| Formula | System | Functional | Remark | Clamped-ion elastic modulus C33 [GPa] |
|---|---|---|---|---|
| ZrO₂ (polar orthorhombic Pca2₁) doped with Ga on 6.25% of the cation sublattice and charge-balanced by vacancies on 1.56% of O sites | (111) layer strained biaxially by -1%, random alloy modelled by a single Zr₃₀Ga₂O₆₃ SQS, no domain walls, long axis as 1 and polarization direction as 3, fluorite taken as the nonpolar reference | r2SCAN+rVV10 | the polar phase is strongly distorted | 451 |
| (Ca, Si)-codoped w-GaN with Ca on 16.7% and Si on 16.7% of cation sites | zero stress, one Ga₃₂Ca₈Si₈N₄₈ special quasirandom structure (SQS), single-domain | r2SCAN+rVV10 | - | 412 |
| polar orthorhombic (Pca21) ZrO2 with Si on 12.5% of the cation sites, with the dopants filling adjacent cation planes in turn, normal to the polar phase's a axis | stress-free, Zr28Si4O64 cell, single domain, axis 1 the long one and 3 along the polarization as counted from fluorite | r2SCAN+rVV10 | - | 439 |
| Ge,Ti-codoped polar orthorhombic Hf₀.₅Zr₀.₅O₂ (Pca2₁) with 6.25% Ge and 6.25% Ti on the cation sites | zero stress, single Hf₁₄Zr₁₄Ge₂Ti₂O₆₄ SQS, single domain, axis 1 ∥ long axis, axis 3 ∥ P (fluorite reference) | r2SCAN+rVV10 | - | 449 |
| wurtzite-type GaN with boron substituted on 16.7% of the cation sites | film orientation (0001), 0% biaxial strain, single quasi-random Ga₄₀B₈N₄₈ supercell, mono-domain | r2SCAN+rVV10 | - | 502 |
| HfO₂ (polar orthorhombic Pca2₁) doped with Sc on 6.25% of the cation sublattice and charge-balanced by vacancies on 1.56% of O sites | (111) layer strained biaxially by +3%, random alloy modelled by a single Hf₃₀Sc₂O₆₃ SQS, no domain walls, long axis as 1 and polarization direction as 3, fluorite taken as the nonpolar reference | r2SCAN+rVV10 | - | 428 |
| polar orthorhombic (Pca21) ZrO₂ with Si on 6.25% of the cation sites | (001) layer strained biaxially by -2%, random alloy modelled by a single Zr₃₀Si₂O₆₄ SQS, no domain walls, long axis as 1 and polarization direction as 3, fluorite taken as the nonpolar reference | r2SCAN+rVV10 | - | 470 |